Computed values

Ir4Cd4AlB [C2/m], on the lattice of Ir4In4AlB by hybrid DFT (HSE06) -> computed band-gap energy 0.00 eV
Mo$_4$Se$_3$ [#166] by HISS -> computed band-gap energy 0.00 eV
GdCuO$_2$ [#194], -3% (0001) biaxial strain by DFT-PBEsol -> computed band-gap energy 2.20 eV
Ca$_4$TeSe$_3$ [#166] by DFT-PBEsol -> computed band-gap energy 1.32 eV